{"formula": "monoclinic V2O3", "xc": "r²SCAN+U", "relative volume change on filling with lithium [%]": 6.6, "average open-circuit voltage (OCV) for Li insertion [V]": 1.51, "energy above competing phases after full Li insertion [meV/atom]": 33, "moles of Li atoms taken up per mole of host formula units": 1, "average binding energy of interstitial Li [eV]": 1.51}
{"formula": "PbGa4O7", "sg": "Pmn21", "xc": "r2SCAN meta-GGA", "relative volume change on filling with lithium [%]": 8.1, "average open-circuit voltage (OCV) for Li insertion [V]": 1.46, "average binding energy of interstitial Li [eV]": 1.46, "energy above competing phases after full Li insertion [meV/atom]": 135}
{"formula": "hexagonal perovskite BaNiO3", "xc": "r²SCAN+U", "relative volume change on filling with lithium [%]": 9.1, "average open-circuit voltage (OCV) for Li insertion [V]": 2.09, "energy above competing phases after full Li insertion [meV/atom]": 58, "moles of Li atoms taken up per mole of host formula units": 1, "average binding energy of interstitial Li [eV]": 2.09}
{"formula": "U2O5", "sg": "C2/c", "xc": "r2SCAN meta-GGA", "relative volume change on filling with lithium [%]": 1.6, "average open-circuit voltage (OCV) for Li insertion [V]": 1.74, "average binding energy of interstitial Li [eV]": 1.74, "moles of Li atoms taken up per mole of host formula units": 0.5, "energy above competing phases after full Li insertion [meV/atom]": 40}
{"formula": "bismuth nickel oxide Bi2NiO6", "sg": "P42/mnm", "xc": "r²SCAN+U", "relative volume change on filling with lithium [%]": 15.7, "average open-circuit voltage (OCV) for Li insertion [V]": 3.27, "energy above competing phases after full Li insertion [meV/atom]": 37, "moles of Li atoms taken up per mole of host formula units": 2, "average binding energy of interstitial Li [eV]": 3.27}
{"formula": "lead vanadium oxide Pb2V3O9", "sg": "Cc", "xc": "r²SCAN+U", "relative volume change on filling with lithium [%]": 8.3, "average open-circuit voltage (OCV) for Li insertion [V]": 2.16, "energy above competing phases after full Li insertion [meV/atom]": 44, "moles of Li atoms taken up per mole of host formula units": 1, "average binding energy of interstitial Li [eV]": 2.16}
{"formula": "Na2Ni3O5", "sg": "P-1", "xc": "r²SCAN+U", "relative volume change on filling with lithium [%]": 20.1, "average open-circuit voltage (OCV) for Li insertion [V]": 1.74, "energy above competing phases after full Li insertion [meV/atom]": 54, "moles of Li atoms taken up per mole of host formula units": 1, "average binding energy of interstitial Li [eV]": 1.74}
{"formula": "magnesium cadmium oxide Mg5CdO6", "sg": "C2/m", "xc": "r2SCAN meta-GGA", "relative volume change on filling with lithium [%]": 41.3, "average open-circuit voltage (OCV) for Li insertion [V]": -0.04, "average binding energy of interstitial Li [eV]": -0.04, "moles of Li atoms taken up per mole of host formula units": 2, "energy above competing phases after full Li insertion [meV/atom]": 297}
{"formula": "aluminum molybdenum oxide Al2MoO6", "sg": "P42/mnm", "xc": "r²SCAN+U", "relative volume change on filling with lithium [%]": 11.9, "average open-circuit voltage (OCV) for Li insertion [V]": 2.33, "energy above competing phases after full Li insertion [meV/atom]": 141, "moles of Li atoms taken up per mole of host formula units": 2, "average binding energy of interstitial Li [eV]": 2.33}
{"formula": "CsFe(SO4)2", "sg": "P-3", "xc": "r²SCAN+U", "relative volume change on filling with lithium [%]": 5.6, "average open-circuit voltage (OCV) for Li insertion [V]": 3.05, "energy above competing phases after full Li insertion [meV/atom]": 18, "average binding energy of interstitial Li [eV]": 3.05}
{"formula": "titanium vanadium oxide Ti2V4O9", "sg": "P-3c1", "xc": "r2SCAN meta-GGA", "relative volume change on filling with lithium [%]": 5.1, "average open-circuit voltage (OCV) for Li insertion [V]": 0.98, "average binding energy of interstitial Li [eV]": 0.98, "moles of Li atoms taken up per mole of host formula units": 2, "energy above competing phases after full Li insertion [meV/atom]": 42}
{"formula": "CeNi(BO3)2", "sg": "R-3", "xc": "r²SCAN+U", "relative volume change on filling with lithium [%]": 11.8, "average open-circuit voltage (OCV) for Li insertion [V]": 2.30, "energy above competing phases after full Li insertion [meV/atom]": 74, "moles of Li atoms taken up per mole of host formula units": 1, "average binding energy of interstitial Li [eV]": 2.30}